We ran r²SCAN on K4Pa3Si4O17 in C2/m and found that its closest Si–O contact distance is 1.62 angstrom, its closest Pa–O contact distance is 2.10 angstrom and its closest K–O contact distance is 2.81 angstrom.
When Eu<sub>2</sub>B<sub>5</sub>O<sub>9</sub>(OH)·H<sub>2</sub>O in #1 is calculated with r²SCAN, the CBM effective mass is 0.59 m₀.
We ran r²SCAN on Eu6TeO12 in R-3 and found that its closest Te–O contact distance is 1.95 angstrom and its closest Eu–O contact distance is 2.22 angstrom.
We ran r²SCAN on Ru<sub>3</sub>V<sub>2</sub>W in #123 and found that its average interband ε₂ between 800 and 2500 nm is 51.
We ran HSE06 on Bi<sub>2</sub>HoK<sub>3</sub>Se<sub>6</sub> in #12 (remark: 4f levels left out) and found that its calculated smallest direct band-gap energy E<sub>g</sub>,dir is 2.55 eV.
We ran r2SCAN + SOC on Fe<sub>4</sub>VZr<sub>3</sub> in #123 and found that its m<sub>L</sub>(V) with spins along the c direction is -0.026 μ_B and its m<sub>L</sub>(V) with spins along the a direction is -0.032 μ_B.
We ran r²SCAN on Au<sub>3</sub>PdSn<sub>6</sub> in #156 and found that its closest Pd–Sn contact distance is 2.72 angstrom and its closest Au–Sn contact distance is 2.79 angstrom.
We ran r²SCAN on MgNpO<sub>6</sub>Pb in #163 and found that its cell volume per atom is 12.8 Å³/atom.
When Se<sub>4</sub>Te<sub>2</sub>W<sub>3</sub> in #156 is calculated with r2SCAN+rVV10, the avg. Bader charge (W) is 1.02 e, the avg. Bader charge (Te) is -0.33 e and the avg. Bader charge (Se) is -0.60 e.
When Ca<sub>6</sub>Ga<sub>5</sub> in #71 is calculated with r²SCAN, the reflectance dip wavelength is 530 nm and the reflectance at the local minimum of the reflection spectrum is 47 %.
We ran r2SCAN+rVV10 shifted to the HSE06 gap on AgGaTe<sub>3</sub>Zn in #8 and found that its b-axis refractive index at 589 nm is 3.01, its index of refraction at 54° to the a-axis for a wavelength of 589 nm is 3.44 and its index of refraction at 589 nm for light polarized 29° from the c-axis is 3.52.
When Na3LiTeO5 in P-1 is calculated with HSE06, the calculated energy band gap is 4.30 eV.